* pristine (-111) facet of m-HfO2, surface Hf atom (bonded to 6 O, and to Cl of the adsorbate; 1.3 Å below the adsorbate-free surface's top heavy atom; one of 3 alike) beside reacted SOCl2 (split into ClOS (on Hf and O) and Cl (on Hf)), surface concentration Γ = 0.76 nm⁻²: HSE06 ΔSCF on r2SCAN+rVV10 geometries (remark: its lab check passed, but had no case like this; other products may be lower; less sure for a transition metal in a compound) Hf 4f7/2 chemical shift referenced to the substrate's own Hf 4f7/2 line 0.12 eV
* gallium antimonide (F-43m), stretched equally in all directions within (111), thickness unconstrained: r²SCAN separation of the gallium–antimony neighbours most extended by the load when biaxially strained by 10% 2.851 angstrom, separation of the gallium–antimony neighbours most extended by the load when biaxially strained by 12% 2.894 angstrom, separation of the gallium–antimony neighbours most extended by the load when biaxially strained by 14% 2.938 angstrom, separation of the gallium–antimony neighbours most extended by the load when biaxially strained by 16% 2.982 angstrom, separation of the gallium–antimony neighbours most extended by the load when biaxially strained by 18% 3.027 angstrom, separation of the gallium–antimony neighbours most extended by the load when biaxially strained by 20% 3.070 angstrom
* Al(N(CH3)2)2Cp adsorbed on Al-terminated NiAl(100): detailed balance with unit sticking on RPBE//rev-vdW-DF2 (remark: the same calculation in rev-vdW-DF2 missed its lab check on binding energies; an adsorbate's ring lies on the surface, and has nearly left its metal) log10(k_d/s⁻¹) for desorption at 200 °C 2.3, log10(k_d/s⁻¹) for desorption at 300 °C 5.9, log10(k_d/s⁻¹) for desorption at 400 °C 8.4
* clean (010) face of orthorhombic NiSi (Pnma, shortest axis b), N atom (bonded to 3 C, and to Si of the surface) of intact adsorbed NMe3, surface concentration Γ = 0.89 nm⁻²: PBEsol ΔSCF on r2SCAN+rVV10 geometries (remark: not checked against measurements; the thin slab distorts; the surface is metastable, as it has a lower form) core-level N 1s binding-energy shift (relative to N bonded to 3 C in gaseous NMe3, after adding the adsorbate-free surface's work function) 1.00 eV
* Zn adatom on bare InAs(110): transition-state theory on PBEsol with r2SCAN+rVV10's prefactor (remark: the same calculation in r2SCAN+rVV10 missed its lab check on barriers) k_hop,2 per path, second-easiest direction (T = 25 °C) 71 s⁻¹, k_hop,2 per path, second-easiest direction (T = 100 °C) 14000 s⁻¹, k_hop,2 per path, second-easiest direction (T = 250 °C) 6.1e+06 s⁻¹, k_hop,2 per path, second-easiest direction (T = 400 °C) 1.8e+08 s⁻¹
* the reaction TiI4* → TiI3* + I* on Al-terminated Al3Ti(110) precovered with 17.9 Ti per nm², 1.4 nm² cell: harmonic transition-state theory on optB88-vdW//rev-vdW-DF2 (remark: the same calculation in rev-vdW-DF2 missed its lab check on clean surfaces' barriers; the program warned about an electronic state; it may split as it lands; may be too fast, as any rise to the separated fragments isn't counted) 200 °C forward rate constant, log10(k/s⁻¹) 12.3, 300 °C forward rate constant, log10(k/s⁻¹) 12.3, 400 °C forward rate constant, log10(k/s⁻¹) 12.3
* amorphous SiBCN with 8% H (modelled as Si28B24N54C8H10), reaction B-N + CH3OH → B-OCH3 + H-N of one molecule with one B-N bond, at one 1.51 Å bond picked as typical, with the attacked B bonded to 2 N and 1 C, and the leaving N to 1 B and 2 Si at angles of 124° and 140° to the bond, in the product: r2SCAN+rVV10 (remark: the glass is a bond-switching model; the attacked bond doesn't fully break) distance between the attacked B and the leaving N 1.73 angstrom, r(B_attacked–O_molecule) 1.48 angstrom, r(O_mol···H_transferred) 2.70 angstrom, leaving N–transferred H separation 1.03 angstrom
* amorphous InGaZnO_x (In/Ga/Zn molar ratio 10/1/1), O atom (bonded to 2 In, 1 Ga and 1 Zn; 3.04 Å from the defect) at interstitial H (charge -1; as H on metal; nearest metals In at 1.8 Å, Zn at 2.7 Å, In at 2.9 Å, In at 3.3 Å and Ga at 3.3 Å): HSE06 on r2SCAN geometries (remark: such values missed their lab check; a learned potential made the glass; the structure isn't a minimum in HSE06; usually not the lowest form at this charge) C_Q (e²qQ/h) of ¹⁷O 1.61 MHz